Simulation summary

At the DFT (r2SCAN) level, CsCl-type MgPd (Pm-3m) shows a ΔE_f of -0.73 eV atom⁻¹.
According to DFT (r2SCAN), tetragonal Be5PtTe6 (P42/mmc, tetragonal) has a volume per atom of 23.2 Å^3/atom.
At the hybrid DFT (HSE06) level, trigonal W3Se2S4 (P-3m1, trigonal) shows a theoretical E_g (direct) of 1.31 eV.
At the hybrid DFT (HSE06) level, rhombohedral Ca2Hf3O8 (R-3m, rhombohedral) shows a theoretical bandgap of 5.77 eV.
According to r2SCAN+rVV10, the (111) surface of YS2 (P4/nmm) has a workfunction of 4.82 eV.
According to DFT (r2SCAN), rhombohedral Zn3V2O8 (R-3m, rhombohedral) has a volume per atom of 11.0 Å^3/atom.
At the Meep, on r2SCAN level, orthorhombic GdYC4 (Cmmm, orthorhombic) shows a polarization extinction ratio (PER) of the wire grid at 193 nm of 21.6 dB and a 193 nm transmittance as a wire-grid polarizer of 36 %.
According to DFT (r2SCAN), orthorhombic LiAl3Si6(001) (Pmma, orthorhombic) has a surface energy per unit area of 0.88 J/m².
At the anisotropic Eliashberg theory in r2SCAN level, rhombohedral YSc2Zr2N5 (R-3m, rhombohedral) (spin-orbit: if heavy) shows an anisotropic Migdal–Eliashberg critical temperature T_c (r²SCAN, SOC-corrected where applicable) of 1.1 K.
At the DFT (r2SCAN) level, cubic LiIn4AlS8 (F-43m, cubic) shows a bulk modulus B of 68 GPa.
According to DFT (r2SCAN), orthorhombic Ni2HgCd(101) (Fdd2, orthorhombic) (remark: perhaps lowered by a distortion) has a surface energy per unit area of 1.06 J/m².
According to Boltzmann equation in r2SCAN, with Mg's mass set to 6, triclinic MgNi3O7 (P-1, triclinic) (temperature: 300, mass of: Mg, mass: 6.0) has an off-diagonal share of the phonon thermal conductivity at 300 K from r2SCAN Boltzmann transport with one atomic species assigned a different mass of 1.06 %, a relative weight of four-phonon processes in the scattering of heat-conducting phonons at 300 K after changing the mass of one atomic species (r2SCAN Boltzmann transport) of 3.1 %, a phonon mean free path at 50% cumulative lattice thermal conductivity at 300 K (BTE, r2SCAN, one element's mass changed) of 73.3 nm, a κ_ph,a (300 K, r2SCAN BTE, modified mass for one atomic species) of 60.33 W/mK, a b-axis lattice thermal conductivity at 300 K (BTE, r2SCAN) with the atomic mass of one element changed of 64.94 W/mK and a phonon thermal conductivity in the c direction at 300 K from the BTE with r2SCAN force constants and one element assigned a different mass of 21.29 W/mK.